Calculated properties

Crystal & Space group & Functional & Mean bond length between the Bi site and its 3 nearest neighbours [angstrom] \\
\hline
Bi5 O4 Y3 & C2, #5 & r²SCAN & 3.052 \\